DFT results

Within rev-vdW-DF2, the point defect As_Ge (4-fold site) in La2Rh4ZnGe3 (space group C222, orthorhombic) (1 in 9) is found to have a DOS within ~0.4 eV of E_F of 0.589 states/eV per atom. Within DFT (LDA), BaMgAu2Ga (space group I-4m2) is found to have a DOS within ~0.4 eV of E_F of 0.526 states/eV per atom. Within SevenNet-l3i5 (machine-learned potential), Sc4AuGa3 (space group P4/mmm, tetragonal) is found to have a lowest q = 0 optical phonon frequency ν_opt (minus sign if imaginary) of 47.84 cm^-1. Within hybrid DFT (HSE06), the point defect Ta_Ti in ordered Zr0.5Ti0.5SiO4 (space group Cm, monoclinic) (1 in 4) is found to have a computed widest DOS gap near the Fermi level E_F of 3.456 eV, a computed E_LUMO − E_HOMO of 0.481 eV, a total magnetization of the cell of 1 Bohr magnetons and a maximum site-projected spin moment of 0.711 Bohr magnetons. Within DFT (r2SCAN), the neutral point defect v_P (site 2 of 2) in Ga7P2AsSb4 (space group R3m, rhombohedral) (42-atom cell, from the pure elements) is found to have a defect formation energy of 2.53 eV. Within DFT (PBEsol), the point defect Ge_Si in VSi2 (space group I4/mmm, tetragonal) (1 in 18) is found to have a substitutional energy of 0.59 eV. The (001) surface of NbPtAu (space group Cmcm) (4.6 Å film) was studied in MS1 (remark: doubtful: it includes the strain energy of another functional's geometry), where its specific surface energy equals 1.83 J m-2. Within DFT (r2SCAN), NiZrGeAs (space group P4/nmm) is found to have a unit-cell parameter a of 3.731 Å and a lattice parameter c of 9.252 Å. Cs3SbTe3 (space group R3m, rhombohedral) was studied in DFT (r2SCAN), where its unit-cell parameter a equals 12.24 Å and its lattice parameter c equals 7.846 Å. The (010) surface of ZrCoGe (space group Pnma) (9.7 Å film) was studied in hybrid DFT (HSE06), where its computed E_gap equals 0.00 eV. The (10-10) surface of Sr2CaAg3 (space group P-3m1) (4.6 Å film) was studied in DFT (r2SCAN), where its average distance from each atom to its closest neighbor equals 3.062 Å, its film thickness (nucleus to nucleus) equals 3.749 Å and its smallest interatomic separation equals 2.907 Å. Within DFT (LDA), the point defect Sb_Te in ordered PbS0.5Se0.25Te0.25 (space group P4mm, tetragonal) (1 in 4) (remark: doubtful) is found to have a total magnetization of the cell of 0.004 Bohr magnetons and a maximum site-projected spin moment of 0.001 Bohr magnetons. MgNiO3 (space group Pnma, orthorhombic) was studied in PBEsol+DMFT, where its largest paramagnetic-state d-shell local moment at long times equals 0.000 Bohr magnetons and its largest instantaneous d-shell magnetic moment equals 1.206 Bohr magnetons. The (110) surface of BaPo (space group Fm-3m) (5.0 Å film) was studied in r²SCAN+D4+SOC, where its E_vac − E_VBM equals 4.03 eV. Within r²SCAN+rVV10, the neutral point defect v_I (next to 1 In and 5 Tl) in Tl3In2I5 (space group C2/m, monoclinic) (30-atom cell, from the pure elements) (remark: doubtful) is found to have a defect formation energy of 3.07 eV. Within DFT (LDA), the V5GaAl2(100) surface (space group I4/mmm, tetragonal) (3.7 Å film) is found to have a computed E_gap of 0.00 eV. the Zr3AuC(110) surface (space group Cmcm, orthorhombic) (12.9 Å film) was studied in AM05, where its work function Φ equals 2.44 eV. Within DFT (r2SCAN), the point defect Si_In (site 8 of 8) in Mg2In4Ga (space group P1, triclinic) (1 in 16) is found to have a DOS within ~0.4 eV of E_F of 0.385 states/eV per atom. the Sr2MnO3F(100) surface (space group P4/nmm, tetragonal) (3.8 Å film) was studied in r²SCAN+rVV10 (remark: not the ground state), where its maximum site-projected spin moment equals 3.288 Bohr magnetons. Within DFT (PBEsol), the La4Sc(110) surface (space group I4/mmm, tetragonal) (5.1 Å film) is found to have a DOS within ~0.2 eV of E_F of 2.273 states/eV per atom. The neutral point defect v_Fe in UFe3B2 (space group P6/mmm, hexagonal) (36-atom cell) was studied in hybrid DFT (HSE06), where its DOS within ~0.4 eV of E_F equals 0.242 states/eV per atom. Within optB88-vdW, Mg3Y2LuIr2Au (space group Amm2, orthorhombic) (remark: doubtful: it includes the strain energy of another functional's geometry) is found to have an energy of mixing ΔE_mix (reference states: Mg3Y3Ir2Au and Mg3Lu3Ir2Au, both in space group P-62m) of 0.135 meV atom⁻¹. Within DFT (r2SCAN), a neutral vanadium self-interstitial in Ta6NbVC4 (space group P3m1, trigonal) (48-atom cell, from the pure elements) is found to have a defect formation energy of 3.44 eV. Within hybrid DFT (HSE06), the In3SbTe2(100) surface (space group Immm, orthorhombic) (6.5 Å film) is found to have a computed E_gap of 0.00 eV. The point defect Rh_Pt (site 1 of 2) in TiPt3Te8 (space group P-3m1, trigonal) (1 in 12) was studied in r²SCAN+D3(BJ), where its unit-cell parameter a equals 3.992 Å, its lattice parameter c equals 22.28 Å, its average bond length at the dopant site (6 nearest neighbors) equals 2.646 Å and its relative change in volume per atom equals -0.289 %. Within rev-vdW-DF2, a (110)-oriented film of Ir2Co (about 9 Å thick ({100} on the underlying cubic axes)) is found to have a total magnetic moment per atom of 0.33 Bohr magnetons per atom. The (010) surface of FrHPo (space group Amm2) (9.4 Å film) was studied in DFT (r2SCAN), where its computed E_gap equals 0.00 eV. The point defect Zn_Ge in CoNi5Ge2 (space group Pbam, orthorhombic) (1 in 8) was studied in MS-PBEl (remark: doubtful: it includes the strain energy of another functional's geometry), where its substitutional energy equals 0.77 eV. WSiC2 (space group R3m, rhombohedral) was studied in DFT (PBEsol), where its enthalpy of formation equals 0.30 eV atom⁻¹. Within PBEsol+DMFT, the hexagonal perovskite RbCoCl3(11-20) surface (6.9 Å film) is found to have a computed E_gap of 4.49 eV. Within vdW-DF2, the point defect Sb_Pd in L12 PdCu3 (1 in 8) is found to have a DOS within ~0.4 eV of E_F of 0.280 states/eV per atom. Within MACE-MPA-0 (machine-learned potential), Zr4MoC4 (space group I4/m) is found to have a volume per atom of 13.8 A^3/atom.